Crystal & Space group & System & Theory & Remark & Result \\
\hline
wurtzite InN & P63mc & interstitial H, charge +1 & r²SCAN & rough, as an atom is too loosely held to be harmonic & H–N stretching force constant for the nearest N atom 36.0 eV/Å²; radial force constant k_r between H and each of its 2 nearest In neighbours 2.8 eV/Å²; H–In stretching force constant for the 3rd nearest In atom 2.7 eV/Å²; k_stretch(H–N) for the 2nd–3rd closest N atoms to H -0.2 eV/Å² \\
BN & No. 216 & interstitial H atom (H_i), defect charge of +1 & r²SCAN & rough, as an atom is too loosely held to be harmonic & H–N stretching force constant for the nearest N atom 38.2 eV/Å²; H–B stretching force constant for the nearest B atom 5.3 eV/Å²; radial H–N force constant k_r (2nd closest neighbouring N atom) 2.6 eV/Å²; k_stretch(H–B) for the 2nd–3rd closest B atoms to H 3.8 eV/Å² \\